transition-state theory on RPBE with r²SCAN+rVV10's prefactor run on single Sn atom adsorbed at the B step edge (triangular microfacet) of Cu(111) (remark: the same calculation in r2SCAN+rVV10 missed its lab check on barriers) finished: interlayer mass-transport rate per path, hopping mechanism, downward, at 25 °C = 5200 s⁻¹, interlayer mass-transport rate per path, hopping mechanism, downward, at 100 °C = 240000 s⁻¹, interlayer mass-transport rate per path, hopping mechanism, downward, at 250 °C = 2e+07 s⁻¹, interlayer mass-transport rate per path, hopping mechanism, downward, at 400 °C = 2.2e+08 s⁻¹
transition-state theory on PBEsol run on single Cu adatom at an A step (with a square microfacet) of Pd(111) (remark: the same calculation in r2SCAN+rVV10 missed its lab check on barriers) finished: interlayer mass-transport rate per path, hopping mechanism, downward, at 25 °C = 3500 s⁻¹, interlayer mass-transport rate per path, hopping mechanism, downward, at 100 °C = 210000 s⁻¹, interlayer mass-transport rate per path, hopping mechanism, downward, at 250 °C = 2.2e+07 s⁻¹, interlayer mass-transport rate per path, hopping mechanism, downward, at 400 °C = 3e+08 s⁻¹
transition-state theory on r²SCAN+rVV10 with PBEsol's prefactor run on one adsorbed Hf atom at an A-type step (square, {100}-like step face) on Hf(0001) (remark: this method missed its lab check on barriers; the slab's magnetism may be an artefact) finished: interlayer mass-transport rate per path, hopping mechanism, downward, at 25 °C = 5.1e-19 s⁻¹, interlayer mass-transport rate per path, hopping mechanism, downward, at 100 °C = 6.6e-13 s⁻¹, interlayer mass-transport rate per path, hopping mechanism, downward, at 250 °C = 6.1e-06 s⁻¹, interlayer mass-transport rate per path, hopping mechanism, downward, at 400 °C = 0.044 s⁻¹
transition-state theory on RPBE with r²SCAN+rVV10's prefactor run on single Ta atom adsorbed at the B step edge (triangular microfacet) of Ir(111) (remark: the same calculation in r2SCAN+rVV10 missed its lab check on barriers) finished: interlayer mass-transport rate per path, hopping mechanism, downward, at 25 °C = 0.00033 s⁻¹, interlayer mass-transport rate per path, hopping mechanism, downward, at 100 °C = 0.53 s⁻¹, interlayer mass-transport rate per path, hopping mechanism, downward, at 250 °C = 2300 s⁻¹, interlayer mass-transport rate per path, hopping mechanism, downward, at 400 °C = 240000 s⁻¹